Calculated properties

Task: estimate the RPBE//rev-vdW-DF2 result for HCOOH* → HCO* + OH* on Mo(110) precovered with 10.7 F atoms/nm² (1.12 nm² surface supercell) (remark: the layer has a lower arrangement that the search missed; the barrier may be too high, as the path starts above the reactants' lowest state; the layer rearranges into a higher form than its reference, and a lower one may exist; any barrier to entering the layer is left out).
Answer: saddle-point energy with respect to the gaseous reactant 0.29 eV